Simulation summary

Crystal, Symmetry, Functional, Result, measured
chalcopyrite copper aluminum sulfide, "I-42d, tetragonal", DFT-r2SCAN, mass density 3.50 g/cm^3; E_hull (compound itself excluded from the hull) -62 meV/atom; E_coh 4.32 eV atom⁻¹, density 3.47 g/cm³ (chalcopyrite)
scandium trifluoride (ScF3), "Pm-3m, cubic", r2SCAN+rVV10, mass density 2.60 g/cm^3; E_coh 5.99 eV atom⁻¹, "density 2.5 g/cm³, cohesive energy 5.86 eV per atom (heats of formation)"
tricalcium diborate (Ca3(BO3)2), "R-3c, rhombohedral", DFT-r2SCAN, mass density 3.12 g/cm^3; E_hull (compound itself excluded from the hull) -52 meV/atom; E_coh 6.39 eV atom⁻¹, "density 3.1 g/cm³ (takedaite, measured specific gravity)"
Ca3Be4Zn2As6, C2/m, r2SCAN+rVV10, mass density 4.40 g/cm^3; E_hull (compound itself excluded from the hull) 12 meV/atom; E_coh 3.70 eV atom⁻¹, -
lithium zinc vanadate (LiZnVO4), "Cmcm, orthorhombic", DFT-r2SCAN, mass density 4.15 g/cm^3; E_hull (compound itself excluded from the hull) 23 meV/atom; E_coh 5.03 eV atom⁻¹, "LiZnVO4 (spinel, Fd-3m): density 4.34 g/cm³ (high-pressure spinel form, X-ray density)"
TbPtIn, P-62m, DFT-r2SCAN, mass density 11.93 g/cm^3; E_hull (compound itself excluded from the hull) -70 meV/atom; DOS at the Fermi level 0.75 per eV per atom, -
NaCu4S4, P-3m1, DFT-PBE, mass density 4.33 g/cm^3; E_hull (compound itself excluded from the hull) -4 meV/atom; E_coh 3.43 eV atom⁻¹; DOS at the Fermi level 0.26 per eV per atom, -
ThCu2Ge2, I4/mmm, r2SCAN+rVV10, mass density 9.66 g/cm^3; E_hull (compound itself excluded from the hull) -82 meV/atom; E_coh 5.10 eV atom⁻¹; DOS at the Fermi level 0.30 per eV per atom, -
Cs2Ni3RhAs4, "P-4m2, tetragonal", DFT-PBE, mass density 5.88 g/cm^3; E_hull (compound itself excluded from the hull) 22 meV/atom; E_coh 3.76 eV atom⁻¹; DOS at the Fermi level 0.60 per eV per atom, -
BaBiO2Cl, "Cmcm, orthorhombic", DFT-r2SCAN, mass density 6.22 g/cm^3; E_hull (compound itself excluded from the hull) -58 meV/atom; E_coh 4.50 eV atom⁻¹, -
K3Al2As3, F-43m, r2SCAN+rVV10, mass density 2.12 g/cm^3; E_hull (compound itself excluded from the hull) 308 meV/atom; E_coh 2.84 eV atom⁻¹; DOS at the Fermi level 0.85 per eV per atom, -
BaGeSi3O9, "P-6c2, hexagonal", DFT-PBEsol, mass density 4.03 g/cm^3, -
SmNi4Ge, Cmmm, DFT-r2SCAN, mass density 9.06 g/cm^3; E_hull (compound itself excluded from the hull) -24 meV/atom; DOS at the Fermi level 0.68 per eV per atom, -
potassium manganate(V) (K3MnO4), "I-42m, tetragonal", r2SCAN+U, mass density 2.68 g/cm^3; E_hull (compound itself excluded from the hull) 67 meV/atom, K3MnO4 (phase not stated): density 2.78 g/cm³
LiCuO2, C2/m, r2SCAN+rVV10, mass density 4.66 g/cm^3; E_coh 4.15 eV atom⁻¹, -
HfSi2PoO8, "I-4m2, tetragonal", DFT-r2SCAN, mass density 6.84 g/cm^3; E_hull (compound itself excluded from the hull) 30 meV/atom; E_coh 6.11 eV atom⁻¹, -
rubidium germanium tribromide (RbGeBr3), "P21/m, monoclinic", r2SCAN+rVV10, mass density 3.91 g/cm^3; E_hull (compound itself excluded from the hull) -5 meV/atom; E_coh 3.05 eV atom⁻¹, -
ScPt3B, Cmm2, DFT-r2SCAN, mass density 14.41 g/cm^3; E_hull (compound itself excluded from the hull) 13 meV/atom; E_coh 6.33 eV atom⁻¹; DOS at the Fermi level 0.28 per eV per atom, -
Rb2LiYCl6, "I4/m, tetragonal", r2SCAN+rVV10, mass density 2.97 g/cm^3; E_hull (compound itself excluded from the hull) -1 meV/atom; E_coh 4.02 eV atom⁻¹, -
CaDy4Pd2Bi, I4/mcm, DFT-r2SCAN, mass density 8.87 g/cm^3; E_hull (compound itself excluded from the hull) 54 meV/atom; DOS at the Fermi level 0.80 per eV per atom, -
HoAl3C3, "P63/mmc, hexagonal", DFT-r2SCAN, mass density 5.40 g/cm^3; E_hull (compound itself excluded from the hull) -107 meV/atom, -
Sc5Si6, "Cmmm, orthorhombic", DFT-r2SCAN, mass density 3.34 g/cm^3; E_hull (compound itself excluded from the hull) 29 meV/atom; E_coh 5.14 eV atom⁻¹; DOS at the Fermi level 0.37 per eV per atom, -
LaZr2W3Os3, "P-3m1, trigonal", DFT-r2SCAN, mass density 14.43 g/cm^3; E_coh 7.19 eV atom⁻¹; DOS at the Fermi level 0.844 per eV per atom, -
NdLuO2Se, "Pnnm, orthorhombic", DFT-r2SCAN, mass density 7.95 g/cm^3; E_hull (compound itself excluded from the hull) 31 meV/atom, -